DFT results

Compound, Symmetry, Case, Method, Remark, Result
Hf2CoGe2, P4/mbm, "(100) surface, 6.2 Å film", HSEsol, doubtful: it includes the strain energy of another functional's geometry, surface energy γ 2.06 J m⁻²
Ti7Rh (010) surface, "Immm, orthorhombic", film thickness 11.2 Å, DFT-PBEsol, -, computed E_gap 0.00 eV
Pt3Ni2CuAl6, "Cmmm, orthorhombic", "neutral vacant aluminum site (next to 6 Al, 4 Ni and 4 Pt), 24 atoms per supercell", DFT-r2SCAN, doubtful: a label or description may not fit the structure that was computed, mean outward displacement of first-shell atoms from the defect site 0.002 angstrom
CaLaNiCu (110) surface, "Amm2, orthorhombic", film thickness 8.5 Å, DFT-r2SCAN, -, computed E_gap 0.00 eV
zinc-blende BP, F-43m, "(110) surface, 14.4 Å film", DFT-r2SCAN, -, E_vac − E_CBM 5.08 eV
NbNi (110) surface, "P4/mmm, tetragonal", film thickness 9.6 Å, DFT-r2SCAN, -, DOS within ~0.2 eV of EF 0.987 states/eV per atom
HfTiNb2Ge2 (100) surface, "I4mm, tetragonal", film thickness 3.8 Å, DFT-PBEsol, -, work function Φ 3.98 eV
ZnSi2O5, "Cmcm, orthorhombic", -, DFT-PBEsol, -, ΔEf -2.27 eV per atom
Zr3AuC, "Cmcm, orthorhombic", "neutral gold-on-zirconium antisite defect (14-fold site), 30 atoms per supercell", DFT-PBEsol, -, DOS within ~0.4 eV of EF 0.712 states/eV per atom
Cd6S2Se3Te, P3m1, "Mg substituting for Cd (site 3 of 6), 1 in 24", DFT-PBEsol, -, lattice parameter along the a axis 4.277 angstrom; lattice parameter c 21.05 angstrom; average nearest-neighbor distance at the 4-coordinate dopant site 2.577 angstrom; volume change per atom -0.289 %
LaAlGe2, "P-3m1, trigonal", -, SevenNet-0 (machine-learned potential), -, ΔEf -0.58 eV per atom
Ca4PdIn (001) surface, "C2/c, monoclinic", film thickness 5.6 Å, DFT-PBEsol, -, work function Φ 2.76 eV
Ca4AlGa3As4O4, "Cm, monoclinic", -, DFT-HSE06, -, ρ 4.169 g/cm^3; mean nearest-neighbor separation 2.112 angstrom; lattice parameter along the a axis 23.96 angstrom; unit cell dimension b 3.900 angstrom; lattice parameter c 6.754 angstrom; lattice angle β of the conventional cell 106.4 degrees
MgMnPd6 (100) surface, "I4mm, tetragonal", film thickness 5.8 Å, DFT-HSE06, -, work function Φ 4.58 eV
CaNi2In2 (100) surface, "I4/mmm, tetragonal", film thickness 4.3 Å, DFT-r2SCAN, -, DOS within ~0.2 eV of EF 0.685 states/eV per atom
Ga7As4Sb3, Cm, "neutral Ga vacancy (site 3 of 7), 28-atom cell, from the pure elements", DFT-HSE06, doubtful: it includes the strain energy of another functional's geometry, formation enthalpy 3.38 eV